Simulation summary

- Ag5Ni2Y4 in P2/m, monoclinic: r²SCAN states at the Fermi level 0.69 per eV per atom
- HfCo4Pd in F-43m: r²SCAN log moment slope with log volume 0.77, hydrostatic bulk modulus 193 GPa
- KLi6O6Ru in R-3m, rhombohedral: r²SCAN shifted to the HSE06 gap onset of direct absorption at 1 per μm 3.30 eV, calculated onset above band gap 0.04 eV, onset of direct absorption at 10 per μm 3.33 eV, direct absorption at 589 nm 0.00 per μm, efficiency of an ideal solar cell 0.5 μm thick by direct absorption 1.3 %
- AgCl6Na2Sc in R3, rhombohedral: r²SCAN+rVV10 shifted to the HSE06 gap refractive index at long wavelengths 1.77, electronic permittivity 3.14, refractive index at 589 nm 1.81, birefringence at long wavelengths 0.001, birefringence at 589 nm 0.002, Abbe number 30
- Co5Hf4Zr in P4/mmm, tetragonal: r²SCAN volume 16.0 Å³ per atom
- BaIn2IrMg in P4/mmm, tetragonal: r²SCAN unscreened plasma energy of free electrons 2.57 eV, least unscreened plasma energy over polarisations 2.47 eV, lowest plasmon 11.25 eV, sunlight absorbed by an opaque piece 56 %, daylight through a 10 nm film 25 %, width of hyperbolic range 0.00 eV
- Ba2Rh3IrO12 in R3m: r²SCAN net magnetic moment 0.21 μB per atom
- Y2MoRu3 in R-3m: r²SCAN interband ε2 (3 eV) 19, interband ε2 (5 eV) 8.8